Simulation summary

## monoclinic strontium triarsenide (SrAs₃) (C2/m)
r2SCAN+rVV10 results
mean vibrational frequency: 143 1/cm
Θ_D from the first moment of the phonon DOS: 274 K
max. phononic bandgap width: 34 1/cm
ZPE: 26.6 meV atom⁻¹
constant-volume specific heat capacity at 298 K: 0.305 J/g·K

## trigonal CuNiInF₆ (P3̄1c)
r2SCAN+U results
mean vibrational frequency: 242 1/cm
Θ_D from the first moment of the phonon DOS: 465 K
max. phononic bandgap width: 26 1/cm
ZPE: 45.0 meV atom⁻¹
constant-volume specific heat capacity at 298 K: 0.559 J/g·K

## triclinic zinc disulfate (ZnS₂O₇) (P1̄)
DFT (r2SCAN) results
average phonon frequency of the Zn atoms: 165 1/cm
average phonon frequency of the S atoms: 678 1/cm
average phonon frequency of the O atoms: 522 1/cm

## orthorhombic thallium(I) tetrafluoroborate (TlBF₄) (Pnma)
DFT (r2SCAN) results
average phonon frequency of the Tl atoms: 44 1/cm
average phonon frequency of the B atoms: 894 1/cm
average phonon frequency of the F atoms: 329 1/cm

## monoclinic erbium(III) chloride (ErCl₃) (C2/m)
r2SCAN+rVV10 results
average phonon frequency of the Er atoms: 106 1/cm
average phonon frequency of the Cl atoms: 174 1/cm

## monoclinic Ba₃TlBr (P2₁/m)
r2SCAN+rVV10 results
average phonon frequency of the Ba atoms: 65 1/cm
average phonon frequency of the Tl atoms: 53 1/cm
average phonon frequency of the Br atoms: 80 1/cm

## cubic Y₄IrIn (F4̄3m)
DFT (r2SCAN) results
average phonon frequency of the Y atoms: 124 1/cm
average phonon frequency of the Ir atoms: 88 1/cm
average phonon frequency of the In atoms: 97 1/cm

## eta-Mo₄Ni₂C
DFT (r2SCAN) results
average phonon frequency of the Mo atoms: 182 1/cm
average phonon frequency of the Ni atoms: 213 1/cm
average phonon frequency of the C atoms: 594 1/cm